{"compound": "Mg₂Y₃Ag", "space_group": "#123", "method": "PBEsol", "ρλ perpendicular to the c-axis [10⁻¹⁶ Ω m²]": 16.29, "ρλ figure of merit for c-axis transport [10⁻¹⁶ Ω m²]": 20.70, "Poisson's ratio ν_H in the Hill approximation": 0.293, "isotropic aggregate V_P [km s⁻¹]": 4.246, "transverse acoustic velocity v_T in polycrystalline form [km s⁻¹]": 2.298, "θ_D from elastic constants [K]": 260.4}
{"compound": "Pt2Ge2TeS", "space_group": "P21", "method": "PBEsol0", "volume [Å3/atom]": 18.3}
{"compound": "LiGaS2", "space_group": "I-42d", "system": "on the lattice of LiInS2", "method": "EV93", "direction-averaged optical dielectric constant": 4.395, "n_∞ (orientational average)": 2.096, "birefringence (n_e − n_o)": 0.129}
{"compound": "V₆Nb", "space_group": "#148", "system": "on the lattice of Ta6Nb", "method": "r2SCAN", "remark": "without LO-TO splitting", "highest optical phonon frequency at Γ [1/cm]": 177}